Calculated properties

A neutral cobalt vacancy (V_Co) in B2 FeCo (32-atom cell, Fe-rich growth conditions) was studied in DFT-r2SCAN, where its formation energy equals 1.56 eV.